Calculated properties

r²SCAN run on TiTa2Rh9 (P4/mmm) finished: principal component of the electric field gradient at the titanium site = 0.30 ×10²¹ V/m², EFG asymmetry parameter η at the Ti site = 0.00, Ti quadrupolar coupling constant C_Q (absolute value) = 1.80 MHz, frequency of the uppermost Ti NQR line = 0.385 MHz, principal component of the electric field gradient at the tantalum site = -0.77 ×10²¹ V/m², EFG asymmetry parameter η at the Ta site = 0.00
r²SCAN run on Ir5Zr3 (#65) finished: formation enthalpy = -0.85 eV/atom